First-principles data

Sr<sub>4</sub>FeRuO<sub>8</sub> in Cmmm; r2SCAN+U; hole eff. mass (c direction): 2.5 mₑ; m*<sub>h</sub>,b: 3.6 mₑ; effective hole mass parallel to a: 4.1 mₑ
Ag<sub>2</sub>TeSe<sub>4</sub> in Pbam; r2SCAN+rVV10; interband part of Im ε(ω) at a photon energy of 0.5 eV: 48; interband part of Im ε(ω) at a photon energy of 0.75 eV: 30; interband part of Im ε(ω) at a photon energy of 1 eV: 24; interband part of Im ε(ω) at a photon energy of 1.25 eV: 19; interband part of Im ε(ω) at a photon energy of 1.5 eV: 16; interband part of Im ε(ω) at a photon energy of 2 eV: 13